## AgCu3Mg2 (R-3m), neutral Cu antisite on the Ag site (CuAg), 24-atom supercell, elemental reference states
DFT (LDA) results
formation energy: -0.07 eV

## B1 InN(0 0 1) slab, 9.3 Å thick layer
DFT-PBE results
remark: doubtful
density of states within about 0.2 eV of the Fermi level: 0.055 states/eV per atom